H-terminated diamond(111) with a single H on every uppermost C atom, etch step (*C)3CH + HCl(g) → (*C)3CCl + H2(g) (HCl replacing H), cell area 0.88 nm²
functional: r2SCAN+rVV10
remark: the saddle may be that of another motion; charges from the smooth valence density
Bader charge of the reacting C atom at the transition state: -0.04 e
Bader charge of the reacting Cl atom at the transition state: -0.73 e